Calculated properties

r2SCAN+rVV10 gives an inhibitor layer of ethanol (bound by EtOH + OH* → C2H5O* + H2O) on amorphous TiO2 with 4.1 OH per nm² (1.46 nm² cell, 0.7 molecules per nm²) (remark: one patch of a glass that a learned potential made; sensitive to the site) a mean length of the O-Ti bonds to the surface of 1.78 Å, a mean Bader charge of a molecule's largest adsorbed fragment of -0.47 e and a change in the cell's dipole moment from the uninhibited surface (positive if its positive end points outward) of 0.09 e Å.

r2SCAN+rVV10 gives an inhibitor layer of hexafluoroacetylacetone (enol) (bound by Hhfac → C5HO2F6* + ½ H2) on TiN(100) (clean surface) (A = 1.78 nm², θ = 0.6 molecules nm⁻²) a mean length of the O-Ti bonds to the surface of 1.96 Å, a mean length of the C-Ti bonds to the surface of 2.60 Å, a mean length of the F-Ti bonds to the surface of 2.46 Å, a mean Bader charge of a molecule's largest adsorbed fragment of -1.74 e and a change in the cell's dipole moment from the uninhibited surface (positive if its positive end points outward) of -0.75 e Å.

r2SCAN+rVV10 gives a full inhibitor layer of butylphosphonic acid (bound by BuPO3H2 → PC4H10O3* + H*) on clean (001) surface of C54-TiSi₂ (A = 1.57 nm², θ = 3.8 molecules nm⁻²) (remark: sensitive to the site; some protons have moved; the slab has a lower form) a mean length of the O-Ti bonds to the surface of 1.99 Å, a mean length of the O-Si bonds to the surface of 1.73 Å, a mean Bader charge of a molecule's largest adsorbed fragment of -0.76 e and a change in the cell's dipole moment from the uninhibited surface (positive if its positive end points outward) of 0.33 e Å.